Calculated properties

Hf3Si2 (P4/mbm), +0.5% biaxial strain in the (001) plane by r2SCAN meta-GGA -> lowest zone-centre optic mode frequency (negative when imaginary) 99.34 cm^-1
BaLaAl2Ge2 (P-3m1, no. 164) by HSE06 hybrid DFT -> calculated band gap Eg 0.00 eV
InMnGaF6 (P312, no. 149), +3% biaxial (0001) strain at constant perpendicular cell length by PBEsol+DMFT -> largest screened d-shell local moment in the paramagnetic phase 4.928 μ_B, largest instantaneous d-shell magnetic moment 4.935 μ_B
ReSeTe (Pm, no. 6) by LAK -> density of states within about 0.2 eV of the Fermi energy 0.248 states/eV per atom